Computed values

Task: estimate the r2SCAN+rVV10 result for tetragonal In2SeS2 [I41md, no. 109].
Answer: density 4.10 g/cm³, energy above competing phases 70 meV/atom and cohesive energy 3.50 eV/atom

Q: What does r2SCAN give for IrZn7Ge8As12P4 [P1]?
A: The density is 5.35 g/cm³, the energy above competing phases is 89 meV/atom, the cohesive energy is 3.21 eV/atom and the states at Fermi level is 0.18 per eV per atom.